Simulation summary

| Compound | Space group | Case | Method | Remark | Specific surface energy [J/m2] |
|---|---|---|---|---|---|
| SO2Cl2 | Fdd2 | (131) surface | r²SCAN+rVV10 | - | 0.13 |
| ZnBeTe2 | I-42d | (102) surface | DFT (r2SCAN) | - | 0.37 |
| (0001) MoTi2Si2N6 surface | P63/mmc | - | DFT (r2SCAN) | - | 0.06 |
| (11-22) Y3GeS2 surface | P3112 | - | DFT (r2SCAN) | - | 0.74 |
| (11-22) HgLi2 surface | P6222 | - | DFT (r2SCAN) | - | 0.62 |
| (1 5 1) Mo4Ta5B2 surface | Cmmm | - | DFT (r2SCAN) | - | 3.25 |
| CdTe2 | Pa-3 | (100) surface | DFT (r2SCAN) | - | 0.21 |
| GdTa3O6 | P6322 | (11-21) surface | DFT (r2SCAN) | may be polar | 1.94 |
| thionyl fluoride (SOF2) | P21/c | (1 0 -1) slab | r²SCAN+rVV10 | - | 0.12 |
| InSn | P4/mmm | (201) surface | r²SCAN+rVV10 | - | 0.52 |
| (1 0 0) GaY4S3 surface | Pm-3m | - | DFT (r2SCAN) | - | 0.78 |
| ScTeI | Pmmn | (001) surface | r²SCAN+D4 | - | 0.10 |
| zinc tin nitride (ZnSnN2) | P-4m2 | (0 0 1) slab | DFT (r2SCAN) | - | 1.78 |
| (1 1 1) Mg3SiN surface | Pm-3m | - | DFT (PBEsol) | - | 0.94 |
| (1 0 3) HgAsP surface | P41212 | - | DFT (r2SCAN) | perhaps lowered by a distortion | 0.42 |
| (01-15) Mo3V2 surface | R-3m | - | DFT (r2SCAN) | - | 2.98 |
| (1 0 1) alpha-strontium metatantalate surface | - | - | DFT (r2SCAN) | - | 1.09 |
| ScMnCo4Al2 | I41/amd | (101) surface | DFT (r2SCAN) | - | 2.30 |
| ThVN3 | C2/c | (110) surface | DFT (r2SCAN) | - | 1.18 |
| (1 1 0) AuBa2P surface | Fm-3m | - | r²SCAN+rVV10 | - | 0.70 |
| tantalum disilicide (TaSi2) | I4/mmm | (1 1 0) slab | DFT (PBEsol) | - | 2.39 |
| (11-20) AlYSi surface | P-6m2 | - | DFT (r2SCAN) | - | 1.14 |
| (2 1 -1) SnTiZr4O12 surface | P21 | - | DFT (r2SCAN) | - | 1.29 |
| Mg3InGaSn3Sb8 | P-4 | (103) surface | DFT (r2SCAN) | - | 0.55 |
| SnBrF | P21/c | (201) surface | DFT (r2SCAN) | - | 0.11 |
| (3 3 1) Mg2LaLi surface | F-43m | - | DFT (r2SCAN) | - | 0.86 |
| (21-30) 4H-gallium nitride surface | P63mc | - | DFT (r2SCAN) | - | 2.07 |
| (1 1 1) PdSi64 surface | P-43m | - | DFT (r2SCAN) | may be polar | 1.61 |
| (11-20) Ga3AsS3 surface | R3m | - | r²SCAN+rVV10 | - | 0.65 |
| (2 1 1) ordered Sr0.5Ca1.5AlGeO6 surface | P-4m2 | - | r²SCAN+rVV10 | - | 1.26 |
| (10-11) AlGe8As surface | R3m | - | r²SCAN+rVV10 | may be polar | 1.22 |
| (0 0 1) Ta6O surface | C2/c | - | DFT (r2SCAN) | - | 2.23 |